Relaxed structures from a DFT study of these cases:
- a 2-atom Re cluster on bare NiAl(110)
- a single Re adatom on bare NiAl(110)
- a 3-atom Re cluster on bare NiAl(110)
- a 4-atom Re cluster on bare NiAl(110)
- a 5-atom Re cluster on bare NiAl(110)
- a 6-atom Re cluster on bare NiAl(110)

They can include metastable forms and reference structures, such as a clean host or a free molecule. Learned potentials proposed many of the starting structures, and made any amorphous part.

A slab (Al32Ni32Re6, net moment 5.8 μB), relaxed in r2SCAN+rVV10 with the first 32 atoms held:
70
Lattice="11.4299 0 0 -5.7149 8.0822 0 0 0 24.6" pbc="T T F"
Al 1.429 0 2
Al 4.286 0 2
Al 7.144 0 2
Al 10.001 0 2
Ni 0 2.021 2
Ni 2.858 2.021 2
Ni 5.715 2.021 2
Ni 8.572 2.021 2
Al -1.429 4.041 2
Al 1.429 4.041 2
Al 4.286 4.041 2
Al 7.144 4.041 2
Ni -2.858 6.062 2
Ni 0 6.062 2
Ni 2.858 6.062 2
Ni 5.715 6.062 2
Ni 0 0 4.021
Ni 2.858 0 4.021
Ni 5.715 0 4.021
Ni 8.572 0 4.021
Al -1.429 2.021 4.021
Al 1.429 2.021 4.021
Al 4.286 2.021 4.021
Al 7.144 2.021 4.021
Ni -2.858 4.041 4.021
Ni 0 4.041 4.021
Ni 2.858 4.041 4.021
Ni 5.715 4.041 4.021
Al -4.286 6.062 4.021
Al -1.429 6.062 4.021
Al 1.429 6.062 4.021
Al 4.286 6.062 4.021
Ni 0.022 2.02 6.043
Ni 2.89 2.021 6.043
Ni 5.656 2.021 5.951
Ni 8.59 2.021 5.974
Al 7.101 4.071 5.974
Al 1.385 8.052 5.977
Al 4.312 8.079 6.047
Al 1.443 0.001 6.066
Al -1.403 4.045 6.05
Al 1.444 4.04 6.066
Al 4.303 4.065 6.061
Ni -0.007 6.034 6.088
Ni -2.847 6.053 6.071
Ni 2.872 6.07 6.07
Ni 5.708 6.09 6.09
Al -1.41 8.059 6.065
Al 7.082 2.02 7.804
Ni 8.454 4.13 7.902
Ni 2.746 7.995 7.902
Ni 2.926 0.003 7.974
Al 9.851 2.021 8.023
Ni 2.923 4.039 7.974
Ni 0.035 0.055 8.094
Al 1.538 2.02 8.127
Ni 0.041 3.987 8.1
Ni 5.78 4.078 8.07
Ni 0.067 8.039 8.079
Al 4.37 2.02 8.19
Al 1.425 5.99 8.2
Al -4.294 6.134 8.202
Al -1.401 6.067 8.254
Al 4.319 6.053 8.257
Re 7.434 0.837 10.022
Re 7.431 3.196 10.031
Re 9.722 0.09 10.077
Re -0.242 2.024 10.088
Re -1.711 3.949 10.07
Re 9.275 2.022 11.645

A slab (Al32Ni32Re6, net moment 1.7 μB), relaxed in r2SCAN+rVV10 with the first 32 atoms held:
70
Lattice="11.4299 0 0 -5.7149 8.0822 0 0 0 24.6" pbc="T T F"
Al 1.429 0 2
Al 4.286 0 2
Al 7.144 0 2
Al 10.001 0 2
Ni 0 2.021 2
Ni 2.858 2.021 2
Ni 5.715 2.021 2
Ni 8.572 2.021 2
Al -1.429 4.041 2
Al 1.429 4.041 2
Al 4.286 4.041 2
Al 7.144 4.041 2
Ni -2.858 6.062 2
Ni 0 6.062 2
Ni 2.858 6.062 2
Ni 5.715 6.062 2
Ni 0 0 4.021
Ni 2.858 0 4.021
Ni 5.715 0 4.021
Ni 8.572 0 4.021
Al -1.429 2.021 4.021
Al 1.429 2.021 4.021
Al 4.286 2.021 4.021
Al 7.144 2.021 4.021
Ni -2.858 4.041 4.021
Ni 0 4.041 4.021
Ni 2.858 4.041 4.021
Ni 5.715 4.041 4.021
Al -4.286 6.062 4.021
Al -1.429 6.062 4.021
Al 1.429 6.062 4.021
Al 4.286 6.062 4.021
Al 9.947 0.002 5.994
Ni -0.068 2.029 5.98
Ni 2.883 1.98 6.01
Ni 8.568 2.058 6.033
Ni 0.061 6.047 6.046
Ni 2.85 6.045 6.041
Ni 5.651 6.049 6.033
Ni -2.835 6.104 6.038
Al -4.333 8.063 5.992
Al 4.359 0.001 6.054
Al 7.188 0.002 6.064
Ni 5.774 2.02 6.058
Al 1.444 4.027 6.064
Al 4.266 4.007 6.07
Al -1.437 4.08 6.054
Al 7.163 4.066 6.052
Ni 2.815 0.05 7.901
Al 1.322 1.963 7.889
Ni 5.532 7.937 7.932
Ni 5.739 4.02 7.955
Al 7.066 6.047 8.035
Al 4.433 1.999 8.132
Al -1.48 2.121 8.064
Ni 2.833 3.922 8.107
Ni -0.006 4.07 8.061
Ni -2.862 4.168 8.103
Al -1.323 6.104 8.066
Ni 0.17 8.065 8.092
Ni 2.948 8.08 8.095
Al 7.216 2.048 8.195
Al 4.225 5.935 8.181
Al 1.483 6.025 8.209
Re 2.707 1.727 9.982
Re -4.411 7.925 9.973
Re -1.393 7.978 10.037
Re 10.472 0.668 10.122
Re 0.235 2.638 10.085
Re -2.843 6.093 10.128

A slab (Al32Ni32Re6, net moment 1.6 μB), relaxed in r2SCAN+rVV10 with the first 32 atoms held:
70
Lattice="11.4299 0 0 -5.7149 8.0822 0 0 0 24.6" pbc="T T F"
Al 1.429 0 2
Al 4.286 0 2
Al 7.144 0 2
Al 10.001 0 2
Ni 0 2.021 2
Ni 2.858 2.021 2
Ni 5.715 2.021 2
Ni 8.572 2.021 2
Al -1.429 4.041 2
Al 1.429 4.041 2
Al 4.286 4.041 2
Al 7.144 4.041 2
Ni -2.858 6.062 2
Ni 0 6.062 2
Ni 2.858 6.062 2
Ni 5.715 6.062 2
Ni 0 0 4.021
Ni 2.858 0 4.021
Ni 5.715 0 4.021
Ni 8.572 0 4.021
Al -1.429 2.021 4.021
Al 1.429 2.021 4.021
Al 4.286 2.021 4.021
Al 7.144 2.021 4.021
Ni -2.858 4.041 4.021
Ni 0 4.041 4.021
Ni 2.858 4.041 4.021
Ni 5.715 4.041 4.021
Al -4.286 6.062 4.021
Al -1.429 6.062 4.021
Al 1.429 6.062 4.021
Al 4.286 6.062 4.021
Ni -2.917 6.058 5.946
Al 4.242 0.03 5.975
Al 7.171 0.003 6.049
Al -1.47 4.011 5.975
Al 1.456 4.04 6.046
Ni 0.015 6.065 5.968
Ni 2.883 6.062 6.028
Ni 5.75 6.059 6.037
Al 1.445 0.021 6.066
Al 10.017 -0.001 6.064
Ni 0.015 2.03 6.071
Ni 2.848 2.047 6.088
Ni 5.727 2.011 6.072
Ni 8.566 1.994 6.089
Al 4.299 4.041 6.067
Al 7.161 4.017 6.065
Al -1.488 6.065 7.793
Ni 5.6 0.075 7.903
Ni -0.103 3.962 7.9
Ni 5.778 4.041 7.971
Al 1.312 6.067 8
Ni -5.654 8.079 7.974
Ni 2.926 0.04 8.074
Ni -2.781 4.005 8.074
Ni 2.88 4.09 8.102
Al 4.384 6.059 8.101
Ni 2.9 8.037 8.093
Al 10.001 1.954 8.197
Al 4.281 2.09 8.196
Al -4.207 6.061 8.175
Al 1.457 2.009 8.26
Al 7.176 2.029 8.256
Re -1.155 4.896 10.02
Re -1.145 7.22 10.033
Re 1.141 4.161 10.07
Re 2.631 6.073 10.088
Re 1.152 7.982 10.065
Re 0.737 6.066 11.65

A slab (Al32Ni32Re6, net moment 0.3 μB), relaxed in r2SCAN+rVV10 with the first 32 atoms held:
70
Lattice="11.4299 0 0 -5.7149 8.0822 0 0 0 24.6" pbc="T T F"
Al 1.429 0 2
Al 4.286 0 2
Al 7.144 0 2
Al 10.001 0 2
Ni 0 2.021 2
Ni 2.858 2.021 2
Ni 5.715 2.021 2
Ni 8.572 2.021 2
Al -1.429 4.041 2
Al 1.429 4.041 2
Al 4.286 4.041 2
Al 7.144 4.041 2
Ni -2.858 6.062 2
Ni 0 6.062 2
Ni 2.858 6.062 2
Ni 5.715 6.062 2
Ni 0 0 4.021
Ni 2.858 0 4.021
Ni 5.715 0 4.021
Ni 8.572 0 4.021
Al -1.429 2.021 4.021
Al 1.429 2.021 4.021
Al 4.286 2.021 4.021
Al 7.144 2.021 4.021
Ni -2.858 4.041 4.021
Ni 0 4.041 4.021
Ni 2.858 4.041 4.021
Ni 5.715 4.041 4.021
Al -4.286 6.062 4.021
Al -1.429 6.062 4.021
Al 1.429 6.062 4.021
Al 4.286 6.062 4.021
Al 1.465 0.007 5.983
Al 10.038 0.01 6.017
Ni 5.684 1.986 6.02
Ni 8.533 1.958 6.013
Ni 0.071 2.074 5.966
Al 4.28 4.011 6.041
Al 7.15 4.02 6.049
Al -1.471 4.078 6.01
Ni 5.768 6.045 6.016
Ni -0.055 6.069 5.989
Ni 2.9 6.088 6.012
Al -1.465 8.081 6.023
Ni 2.837 2.055 6.057
Al 1.46 4.121 6.065
Ni -2.892 6.041 6.093
Al 1.43 8.013 6.201
Al -1.351 2.274 7.843
Ni 0.022 4.159 7.925
Al 4.33 5.83 7.946
Ni -5.532 8.056 7.914
Al 7.026 1.997 8.006
Ni 5.738 3.978 7.967
Ni 1.362 6.229 8.033
Ni -2.887 8.058 7.958
Ni 5.439 0.092 8.112
Ni 8.478 4.035 8.132
Ni 2.733 4.066 8.146
Al 1.396 2.005 8.185
Al 4.182 2.084 8.194
Al -1.392 6.067 8.181
Al 7.104 6.024 8.336
Re 9.049 0.047 8.509
Re 7.068 0.079 9.939
Re -0.552 1.282 9.986
Re 8.575 2.069 10.001
Re 2.706 6.149 10.032
Al 1.108 3.925 10.075
Re 5.069 6.973 10.077

A slab (Al32Ni32Re6, net moment 1.1 μB), relaxed in RPBE with the first 32 atoms held:
70
Lattice="11.4299 0 0 -5.7149 8.0822 0 0 0 24.6" pbc="T T F"
Al 1.429 0 2
Al 4.286 0 2
Al 7.144 0 2
Al 10.001 0 2
Ni 0 2.021 2
Ni 2.858 2.021 2
Ni 5.715 2.021 2
Ni 8.572 2.021 2
Al -1.429 4.041 2
Al 1.429 4.041 2
Al 4.286 4.041 2
Al 7.144 4.041 2
Ni -2.858 6.062 2
Ni 0 6.062 2
Ni 2.858 6.062 2
Ni 5.715 6.062 2
Ni 0 0 4.021
Ni 2.858 0 4.021
Ni 5.715 0 4.021
Ni 8.572 0 4.021
Al -1.429 2.021 4.021
Al 1.429 2.021 4.021
Al 4.286 2.021 4.021
Al 7.144 2.021 4.021
Ni -2.858 4.041 4.021
Ni 0 4.041 4.021
Ni 2.858 4.041 4.021
Ni 5.715 4.041 4.021
Al -4.286 6.062 4.021
Al -1.429 6.062 4.021
Al 1.429 6.062 4.021
Al 4.286 6.062 4.021
Al 4.353 0.005 6.126
Al 7.181 0.002 6.142
Ni -0.061 2.022 6.055
Ni 2.875 1.985 6.077
Ni 5.767 2.025 6.131
Ni 8.57 2.053 6.095
Al -1.434 4.075 6.136
Al 7.165 4.066 6.133
Ni 0.054 6.05 6.113
Ni 2.848 6.045 6.101
Ni 5.657 6.047 6.107
Ni -2.832 6.1 6.108
Al -4.325 8.064 6.066
Al 4.234 8.079 6.07
Al 1.442 4.027 6.155
Al 4.264 4.01 6.156
Ni 2.83 0.063 8.046
Al 1.319 1.97 8.033
Ni 5.745 4.022 8.106
Ni 5.54 7.943 8.064
Al -1.475 2.101 8.207
Ni -0.019 4.08 8.229
Al 7.09 6.05 8.175
Al -1.342 6.113 8.204
Ni 0.175 8.063 8.249
Al 4.434 1.998 8.294
Al 7.218 2.047 8.346
Ni 2.833 3.922 8.297
Ni -2.854 4.142 8.275
Al 4.227 5.935 8.337
Ni 2.931 8.069 8.252
Al 1.483 6.018 8.359
Re 2.689 1.73 10.179
Re -4.426 7.893 10.172
Re -1.39 7.957 10.238
Re 10.439 0.635 10.32
Re 0.214 2.625 10.282
Re -2.833 6.057 10.334

A slab (Al32Ni32Re6, net moment 1.4 μB), relaxed in RPBE with the first 32 atoms held:
70
Lattice="11.4299 0 0 -5.7149 8.0822 0 0 0 24.6" pbc="T T F"
Al 1.429 0 2
Al 4.286 0 2
Al 7.144 0 2
Al 10.001 0 2
Ni 0 2.021 2
Ni 2.858 2.021 2
Ni 5.715 2.021 2
Ni 8.572 2.021 2
Al -1.429 4.041 2
Al 1.429 4.041 2
Al 4.286 4.041 2
Al 7.144 4.041 2
Ni -2.858 6.062 2
Ni 0 6.062 2
Ni 2.858 6.062 2
Ni 5.715 6.062 2
Ni 0 0 4.021
Ni 2.858 0 4.021
Ni 5.715 0 4.021
Ni 8.572 0 4.021
Al -1.429 2.021 4.021
Al 1.429 2.021 4.021
Al 4.286 2.021 4.021
Al 7.144 2.021 4.021
Ni -2.858 4.041 4.021
Ni 0 4.041 4.021
Ni 2.858 4.041 4.021
Ni 5.715 4.041 4.021
Al -4.286 6.062 4.021
Al -1.429 6.062 4.021
Al 1.429 6.062 4.021
Al 4.286 6.062 4.021
Al 4.241 0.029 6.049
Al -1.472 4.012 6.047
Ni -2.914 6.06 6.002
Ni 0.014 6.063 6.045
Al 1.443 0.022 6.146
Al 7.171 0 6.119
Al 10.019 0.005 6.145
Al 1.458 4.043 6.116
Al 4.301 4.036 6.146
Al 7.158 4.016 6.144
Ni 2.892 6.063 6.097
Ni 5.745 6.06 6.103
Ni 0.016 2.035 6.152
Ni 2.846 2.047 6.181
Ni 5.727 2.006 6.15
Ni 8.564 1.993 6.179
Al -1.495 6.061 7.919
Ni 5.609 0.057 8.031
Ni -0.097 3.979 8.026
Ni 0.065 0.002 8.124
Ni 5.78 4.037 8.121
Al 1.329 6.064 8.138
Ni -2.804 3.997 8.245
Ni 2.909 0.041 8.251
Ni 2.889 4.085 8.258
Al -4.212 6.06 8.331
Al 4.384 6.06 8.251
Ni 2.9 8.039 8.251
Al 1.454 2.019 8.448
Al 7.169 2.019 8.437
Al 10.006 1.961 8.363
Al 4.289 2.081 8.36
Re -1.171 4.885 10.187
Re -1.162 7.224 10.204
Re 1.126 4.159 10.272
Re 2.631 6.071 10.294
Re 1.137 7.983 10.268
Re 0.727 6.081 11.89
